Computed values

When Pt on Si's site next to S on Si's site in diamond cubic Si (space group Fd-3m) (charge +1, spin 1/2, about C1 symmetry, nucleus: Si with 4 Si at 2.35 to 2.37 Å, 5.92 Å from the atom with the most spin) is calculated with DD-PBE0 on HSE06 geometries (remark: the isotropic part lacks core polarization), the isotropic ²⁹Si hyperfine coupling a is -22.2 MHz and the axial ²⁹Si hyperfine coupling b (A∥ = a + 2b) is -3.79 MHz. When Ag on Si's site in 3C-SiC (space group F-43m) (3C polytype, charge -2, spin 1/2, about C3v symmetry, nucleus: Si with 4 C at 1.84 to 1.91 Å, 1.84 Å from the atom with the most spin, mean of 3 alike) is calculated with r2SCAN on HSE06 geometries (remark: the isotropic part lacks core polarization), the isotropic ²⁹Si hyperfine coupling a is 21.1 MHz and the axial ²⁹Si hyperfine coupling b (A∥ = a + 2b) is 0.05 MHz. When the (B$_{\mathrm{Si}}$ + O$_{\mathrm{N}}$) complex in sinoite (disilicon dinitride oxide) (charge -1, spin 1/2, about C1 symmetry, nucleus: Si with 1 O at 1.64 Å, 3 N at 1.71 to 1.78 Å and 1 B at 2.27 Å, 2.27 Å from the atom with the most spin) is calculated with DD-PBE0 on HSE06 geometries (remark: this charge is never the stable one; the isotropic part lacks core polarization), the isotropic ²⁹Si hyperfine coupling a is -2.17 MHz and the axial ²⁹Si hyperfine coupling b (A∥ = a + 2b) is -11.7 MHz. When the (Ge$_{\mathrm{Si}}$ + Hf$_{\mathrm{Si}}$) complex in beta-silicon nitride (charge -1, spin 1/2, about C1 symmetry, nucleus: Si with 4 N at 1.68 to 1.78 Å, 2.89 Å from the atom with the most spin, the lower in isotropic coupling's size of 2 such) is calculated with PBEsol on HSE06 geometries (remark: this charge is never the stable one; the isotropic part lacks core polarization), the isotropic ²⁹Si hyperfine coupling a is -4.76 MHz and the axial ²⁹Si hyperfine coupling b (A∥ = a + 2b) is -6.87 MHz.